Computed values

| Compound | Symmetry | Case | Theory | Remark | Result |
|---|---|---|---|---|---|
| zinc-blende BP | #216 | O dopant on a P site (O_{P}), neutral, 1 unpaired electron | PBEsol | from a small supercell, whose images affect the defect strongly | distance between O and its 3 nearest B neighbours 1.64 Å; k_stretch(O–B) for the 3 nearest B atoms 2.2 eV/Å²; separation between oxygen and its 4th closest neighboring boron atom 2.65 Å; spring constant along the line from oxygen to the 4th closest boron atom 0.2 eV/Å² |
| c-BN | - | O interstitial (O_{i}), charge -2 | PBEsol | - | distance between O and its 4 nearest B neighbours 1.48 Å; k_stretch(O–B) for the 4 nearest B atoms 7.6 eV/Å²; distance between O and its 6 nearest N neighbours 2.00 Å; k_stretch(O–N) for the 6 nearest N atoms 20.1 eV/Å² |